Calculated properties

[r²SCAN] ScZr2B2N2 [R-3m]: density = 5.92 g/cm3, decomposition energy ΔEd (compound minus competing phases) = 28 meV/atom, cohesive energy per atom = 6.97 eV atom⁻¹, electronic DOS g(EF) = 0.14 per eV per atom
[r²SCAN] MgZn2O3 [Imm2]: density = 4.76 g/cm3, decomposition energy ΔEd (compound minus competing phases) = 47 meV/atom, cohesive energy per atom = 4.23 eV atom⁻¹